DFT results

demicheleite-(Br) (BiSBr), point defect Se_Br, 1/8 substitution / DFT-LDA / calculated widest band gap in the vicinity of the Fermi level: 1.141 eV / calculated E_gap (HOMO-LUMO): 0.087 eV; vs expt.: undoped BiSBr (SbSI type, Pnma): band gap = 1.88 eV
trigonal Pd₆Sb₂P in P31m, trigonal, neutral point defect V_Pd (11-fold site), relative to the pure elements, supercell of 27 atoms / DFT (PBEsol) / formation enthalpy: 0.48 eV